Calculated properties

Within PBE, Th (space group Pm-3n) is found to have a formation energy of 0.13 eV atom⁻¹.

Within drift-diffusion with HSE06 capture coefficients and PBE+U band edges corrected to HSE06, Hg in 800 nm of Ga21In15N36, doped to 4e17 cm⁻³ is found to have an open-circuit voltage of 1.49 V.

Within drift-diffusion with the PBEsol barrier (HSE06 oxide band edges), NbN/1.4 nm HfO₂/0.8 nm SiO₂ gate stack (oxygen plane: 3 N, contact plane: 4 Hf, 2nd plane: 4 C) is found to have a gate voltage at threshold of -0.394 V.

ThNTe (space group I4/mmm) (no spin) was studied in r²SCAN+rVV10, where its volume per atom equals 24.8 Å3/atom.

Within vdW-DF-cx, calcite-type indium(III) borate (space group R3̄c) is found to have a ρ of 5.47 g/cm3 and an energy relative to competing phases of -76 meV atom⁻¹.

Within PBEsol, WSe2: monolayer WSe2 with 2 O and 1 H added, and 1 Se removed, structure e1ad35 is found to have a ΔE vs. initial structure of 0.12 eV.

the Ca₂OsIr(110) surface (space group Fm3̄m) was studied in r²SCAN+rVV10, where its E_surf equals 0.07 J/m^2.

Within r2SCAN, Ca3Zr2Nb2N8 (space group C2) is found to have a ρ of 4.89 g/cm3 and a cohesive energy per atom of 6.10 eV atom⁻¹.

Within r2SCAN, Si: silicon with 1 Ni, 1 P and 2 H added, and 2 Si removed, structure ccda9c is found to have a ΔE vs. initial structure of -0.40 eV.

Li4Sc5Po6Te4 (space group C2/m) was studied in r²SCAN+rVV10, where its volume per atom equals 27.6 Å3/atom.

the Sr₂InN(101) surface (space group Pm) was studied in r²SCAN+rVV10, where its E_surf equals 0.62 J/m^2.

Within learned potential, on a structure that it relaxed and DFT didn't, the PrCo₂Ga₅(100) surface (space group Immm) is found to have a MLIP adsorption energy of C (MLIP-relaxed structure, no DFT relaxation) of 2.08 eV, a CH₃ adsorption energy from a machine learning potential (structure relaxed with that potential, not DFT) of 0.47 eV and an E_ads(C) − E_ads(CH₃) (ML potential energies and geometry, not DFT-relaxed) of 1.61 eV.